{"compound": "monoclinic SnPbGe2Se4", "space_group": "Pm", "method": "rVV10", "average nearest-neighbor distance around Sn (CN = 3) [Å]": 2.867, "average nearest-neighbor distance around Pb (CN = 3) [Å]": 2.957}